DFT results

Crystal, Space group, Case, Theory, Result, experiment
Ca3N2, "I4/mmm, No. 139", spin-restricted, r²SCAN, theoretical density 2.61 g/cm3; E_coh per atom 3.82 eV atom⁻¹; DOS at the Fermi level 0.596 per eV per atom, "Ca3N2 (cubic, Ia-3): density = 2.54 g/cm³"
Pt5FeLi4, "P-6m2, No. 187", -, r²SCAN, calculated Eg 0.0 eV, -
CaBaSi, "Pnma, No. 62", -, r²SCAN, V/N 33 Å3/atom, -
SnNaTeI, "P4/nmm, No. 129", -, r2SCAN+rVV10, net magnetic moment μ 0.0 μB/atom, -
Na2Si3O7, "C2/c, No. 15", -, r²SCAN, theoretical density 3.31 g/cm3; energy above the lowest-energy combination of other phases 62 meV atom⁻¹; E_coh per atom 5.74 eV atom⁻¹, -
Lu2Hf4O11, Cm, -, r²SCAN, formation energy per atom -3.8 eV atom⁻¹, -
Al2IrLaAs, "I4mm, No. 107", -, GGA-PBE, net magnetic moment μ 0.0 μB/atom, -
B4O5F2, "P1, No. 1", -, r2SCAN+rVV10, calculated minimum vertical gap between the valence and conduction bands 7.70 eV, -
Na2CaPbO4, C2/m, -, r²SCAN, net magnetic moment μ 0.0 μB/atom, -
NiBaSiO4, "Pna21, No. 33", -, r2SCAN+U, net magnetic moment μ 0.0 μB/atom, -
NaCrH4, C2/c, -, r²SCAN, formation energy per atom -0.1 eV atom⁻¹, -
BiNi2Hf5, "I4/mcm, No. 140", -, r²SCAN, net magnetic moment μ 0.1 μB/atom, -
TiCaCs2F6, "Fm-3m, No. 225", -, r²SCAN, theoretical density 4.50 g/cm3; energy above the lowest-energy combination of other phases 47 meV atom⁻¹; E_coh per atom 4.77 eV atom⁻¹, -
Zn3SiSb2Te2, "P-4m2, No. 115", -, r2SCANh, calculated minimum vertical gap between the valence and conduction bands 0.83 eV; theoretical density 5.37 g/cm3, -
Pb2Eu6NF, "Fm-3m, No. 225", -, r²SCAN, shear modulus G 33.3 GPa; Young's modulus E 80 GPa, -
Li3V3O8, C2, -, r²SCAN, formation energy per atom -2.5 eV atom⁻¹, -